Computed values

A neutral Ca interstitial in Ca2Pt4AgGa3 (P-4m2) (40-atom cell) was studied in optB88-vdW, where its DOS near EF (about ±0.4 eV) equals 0.345 states/eV per atom.

S substituting for O (4-fold site) in La2MoO6 (I41/acd) (1 in 24) was studied in DFT (r2SCAN) (remark: doubtful), where its substitution energy E_sub equals 4.29 eV.